compound; space group; functional; result
MgRh2B2; I4/mmm; MACE-MPA-0 (machine-learned potential); "modulus of rigidity (Hill average) 78.28 GPa; aggregate Young's modulus Y (VRH) 200.6 GPa; second-order elastic constant C11 253.3 GPa; second-order elastic constant C12 145.7 GPa; second-order elastic constant C13 108.4 GPa; second-order elastic constant C33 180.2 GPa"
KLiZnTe2; I-4m2; DFT-PBEsol; "modulus of rigidity (Hill average) 11.17 GPa; aggregate Young's modulus Y (VRH) 28.92 GPa; second-order elastic constant C11 56.59 GPa; second-order elastic constant C12 6.65 GPa; second-order elastic constant C13 11.74 GPa"
ZnCd3Zr4Bi4; I4mm; PET-OMat-S (machine-learned potential); "modulus of rigidity (Hill average) 17.92 GPa; aggregate Young's modulus Y (VRH) 48.24 GPa; second-order elastic constant C11 80.61 GPa; second-order elastic constant C12 29.56 GPa; second-order elastic constant C13 38.92 GPa; second-order elastic constant C33 97.72 GPa"
SrCaNCl; P-6m2; PET-MAD-S 1.6 (machine-learned potential); "modulus of rigidity (Hill average) 35.15 GPa; aggregate Young's modulus Y (VRH) 86.84 GPa; energy relative to the P63mc phase 1.14 meV/atom; ν (Hill average) 0.235; longitudinal wave speed cL in a polycrystal 5.397 km s⁻¹; polycrystalline transverse sound velocity 3.175 km s⁻¹"